DFT-r2SCAN predicts that SmTl (space group P4/mmm) has an energy above hull of 0.0 meV/atom and a formation energy with spin-orbit coupling of -0.537 eV/atom.
DFT-r2SCAN gives MgIn12Sn3 (space group P4/mmm) an energy above hull of 69 meV/atom.
DFT-r2SCAN gives La2RuSi2 (space group C2/m) an energy above hull of 54 meV/atom, a cohesive energy of 5.48 eV/atom, a states at Fermi level of 0.47 per eV per atom, an unenhanced Sommerfeld coefficient of 5.55 mJ/(mol K²) and a density of 6.31 g/cm³.
DFT-r2SCAN gives GdCo5 (space group P6/mmm) an energy above hull of 0.0 meV/atom, a states at Fermi level of 0.86 per eV per atom and an unenhanced Sommerfeld coefficient of 12.18 mJ/(mol K²).
r²SCAN+U predicts that TiNbO4 (space group I-4m2) has an energy above hull of 34 meV/atom, a states at Fermi level of 0.22 per eV per atom, an unenhanced Sommerfeld coefficient of 3.06 mJ/(mol K²) and a density of 4.52 g/cm³.
r²SCAN+U gives MnRhSbO6 (space group C2/c) an energy above hull of 131 meV/atom, a states at Fermi level of 0.33 per eV per atom, an unenhanced Sommerfeld coefficient of 6.93 mJ/(mol K²), a density of 6.36 g/cm³ and a formation energy with spin-orbit coupling of -1.437 eV/atom.
r²SCAN+rVV10 predicts that CdNpI6 (space group P-31m) has an energy above hull of 32 meV/atom.
DFT-r2SCAN predicts that La2ZnGe (space group P21/m) has an energy above hull of 50 meV/atom, a cohesive energy of 3.98 eV/atom, a states at Fermi level of 0.37 per eV per atom and an unenhanced Sommerfeld coefficient of 3.48 mJ/(mol K²).
DFT-r2SCAN gives La2Ni3IrAs4 (space group P-4m2) an energy above hull of 36 meV/atom.
r²SCAN+U predicts that TlTi2F7 (space group Cmmm) has an energy above hull of 16 meV/atom.
DFT-r2SCAN predicts that In13Bi3 (space group Amm2) has an energy above hull of 78 meV/atom.
DFT-r2SCAN gives VCoSi (space group F-43m) an energy above hull of 20 meV/atom.